DFT results

| formula | symmetry | system | functional | remark | result |
|---|---|---|---|---|---|
| K4Pd2S3O3 | Cm | - | DFT-r2SCAN | - | highest Gamma-point phonon wavenumber of the calculated cell 452.3 cm-1; energy of mixing ΔE_mix (reference states: K2PdO3 and K2PdS3, both in space group C2/m) 85.44 meV per atom |
| YHf2Ir2 | Fmmm | - | PET-OMat-S (machine-learned potential) | - | highest Gamma-point phonon wavenumber of the calculated cell 194.4 cm-1 |
| YRuGeSi2 | Fmm2 | - | PET-OMat-S (machine-learned potential) | - | highest Gamma-point phonon wavenumber of the calculated cell 444.7 cm-1 |
| Ba4PdP | P2/m, No. 10 | - | DFT-r2SCAN | doubtful: the cell may not be fully relaxed | highest Gamma-point phonon wavenumber of the calculated cell 208.9 cm-1 |
| AgCuZnSiTe4 | I-4 | - | DFT-HSE06 | - | highest Gamma-point phonon wavenumber of the calculated cell 340.3 cm-1 |
| InNiSe2 | P-6m2, No. 187 | - | DFT-r2SCAN | - | highest Gamma-point phonon wavenumber of the calculated cell 188.9 cm-1 |
| MgCd2O3 | Cc | - | DFT-PBEsol | - | highest Gamma-point phonon wavenumber of the calculated cell 519.5 cm-1 |
| Cu4TaNb3O12 | C2, No. 5 | - | DFT-HSE06 | - | highest Gamma-point phonon wavenumber of the calculated cell 930.8 cm-1; energy of mixing ΔE_mix (reference states: CuNbO3 and CuTaO3, both in space group C2/m) -1.892 meV per atom |
| AlInSi2O7 | C2, No. 5 | - | DFT-HSE06 | - | highest Gamma-point phonon wavenumber of the calculated cell 1106 cm-1; energy of mixing ΔE_mix (reference states: In2Si2O7 and Al2Si2O7, both in space group C2/m) -2.439 meV per atom |
| AgGaSe2 | P42/m, No. 84 | - | DFT-r2SCAN | - | highest Gamma-point phonon wavenumber of the calculated cell 285.1 cm-1 |
| WS3 | P4/nmm | - | DFT-PBEsol | - | highest Gamma-point phonon wavenumber of the calculated cell 536.6 cm-1 |
| TiSHBr | R3m, No. 160 | - | r²SCAN+D3(BJ) | - | highest Gamma-point phonon wavenumber of the calculated cell 1229 cm-1 |
| RuAlCl6 | R-3m, No. 166 | +1% axial strain in the [0001] direction | r²SCAN+rVV10 | not the ground state; doubtful: the run may have ended in a false, metastable or unconverged electronic or spin state | highest Gamma-point phonon wavenumber of the calculated cell 477.1 cm-1 |
| CuCrO2 | Cmcm, No. 63 | +1.5% axial strain in the [100] direction | PET-OMat-S (machine-learned potential) | - | highest Gamma-point phonon wavenumber of the calculated cell 717.4 cm-1 |
| BaSr2SiO5 | Fmmm | - | DFT-PBEsol | - | highest Gamma-point phonon wavenumber of the calculated cell 903.3 cm-1 |
| KBO2 | C2/m | - | DFT-PBEsol | - | highest Gamma-point phonon wavenumber of the calculated cell 1228 cm-1 |